Calculated properties

1. an O vacancy with added 2 H near the interface of amorphous HfO2 on amorphous Al2O3, 0.1 Å into the amorphous Al2O3 from interface 1: r2SCAN meta-GGA (remark: one site in one model; a lower structure may be missing; includes a wider rearrangement of the stack; not checked against measurements) total energy gain from adding 2 free H atoms, charge state +2 throughout 4.53 eV
2. In-Ga-Zn oxide (amorphous, 3:1:1 metal atomic ratio), In atom (bonded to 6 O; 2.63 Å from the defect) at an O vacancy holding two H (charge +2; as one H on metal and a hydroxyl; the missing O was bonded to 1 In and 2 Ga; nearest metals Ga at 1.9 Å, Ga at 2.2 Å, In at 2.8 Å, In at 3.4 Å and In at 3.5 Å): LAK on r2SCAN geometries (remark: such values missed their lab check, which had only other elements; a learned potential made the glass) ¹¹⁵In quadrupole coupling C_Q (eQV_zz/h) -233 MHz
3. C_Ga substitutional defect near the SiO2/GaN interface, polar-face model, distance from interface 1 3.7 Å, within GaN, (0001) Ga-face in contact with SiO2: HSE06 hybrid DFT (remark: one site in one model; shallow levels aren't counted) equilibrium charge state with EF = E_VBM of GaN 2 e, lowest-energy charge state with the Fermi level at the GaN CBM -1 e
4. NbSi2 (niobium disilicide) (P6_222, hexagonal), Ni dissolved, rich limits from the elemental reference phases or the onset of spontaneous vacancy formation, neglecting secondary compound phases: RPBE on r2SCAN geometries (remark: not checked against measurements) activation energy for interstitial diffusion at equilibrium under Nb-rich conditions, referenced to the most stable site 2.94 eV, activation energy for interstitial diffusion at equilibrium under Si-rich conditions, referenced to the most stable site 2.31 eV
5. a-In-Zn-O (cation ratio In:Zn = 5:1), O atom (of a hydroxyl; neighbours Zn at 2.18 Å (which has 5 O), In at 2.27 Å (6 O), In at 2.37 Å (6 O); H at 0.970 Å; 0.97 Å from the defect) at interstitial H (charge -1; as a hydroxyl; nearest metals In at 2.4 Å, Zn at 2.5 Å, In at 2.7 Å, In at 2.9 Å and In at 2.9 Å): r2SCAN meta-GGA (remark: not checked against measurements; a learned potential made the glass; it may ionize in a larger cell; metals trap two of the electrons, and in HSE06 such forms are almost never as stable as charge +1; without the cell's charged background, about 0.2 eV higher per unit of positive charge; with the core hole its sign may differ) initial-state oxygen 1s core-electron binding energy minus its mean value in the film without defects 0.63 eV, ΔEB(O 1s, initial state) with respect to the same site in the defect-free cell 0.18 eV
6. silicon (100) surface, initially bare with p(2×2) buckled dimers, with 10.2 × 10¹⁴ I atoms/cm² adsorbed, surface area of 1.18 nm² per cell: r2SCAN+rVV10 (remark: a rebuilt layer, which a real surface needn't reach; this method missed its lab check on level shifts) shift of the vacuum level from the unmodified surface, relative to the potential deep in the slab 0.21 eV
7. In-Ga-Zn oxide (amorphous, 1:4:1 metal atomic ratio), O atom (bonded to 2 Ga and 1 Zn; to 2 Ga and 2 Zn without the defect; 2.71 Å from the defect) at an O vacancy holding two H (charge 0; as two H on metals; the missing O was bonded to 1 In, 1 Ga and 2 Zn; nearest metals Zn at 1.9 Å, Zn at 2.0 Å, In at 2.2 Å, Ga at 2.3 Å and Ga at 3.6 Å): LAK on r2SCAN geometries (remark: such values missed their lab check; a learned potential made the glass; includes a lasting rearrangement of the glass) C_Q (e²qQ/h) of ¹⁷O 4.77 MHz
8. amorphous Ga-Zn oxide (Ga:Zn = 1:5), O atom (bonded to 4 Zn; 3.25 Å from the defect) at an O vacancy holding one H (charge -1; as H on metal; the missing O was bonded to 4 Zn; nearest metals Zn at 1.9 Å, Zn at 2.0 Å, Zn at 2.1 Å, Zn at 2.2 Å and Zn at 3.4 Å): r2SCAN meta-GGA (remark: not checked against measurements; a learned potential made the glass; it may ionize in a larger cell; metals trap two of the electrons, and in HSE06 such forms are almost never as stable as charge +1; without the cell's charged background, about 0.2 eV higher per unit of positive charge; with the core hole its sign may differ) initial-state oxygen 1s core-electron binding energy minus its mean value in the film without defects 0.06 eV, ΔEB(O 1s, initial state) with respect to the same site in the defect-free cell -0.07 eV